1. cubic AlCl3 [I4_132]: DFT-r2SCAN mass density 1.93 g/cm³, formation energy ΔEcp relative to the most competing phases 21 meV/atom, cohesive energy of the solid 3.63 eV per atom; vs experimental value: AlCl3 (C2/m): density 2.44 g/cm³ (288 to 298 K), cohesive energy 333.6 kcal/mol, or 3.617 eV per atom
2. ZrSn3O8 [Immm]: DFT-HSE06 calculated lowest direct bandgap 3.56 eV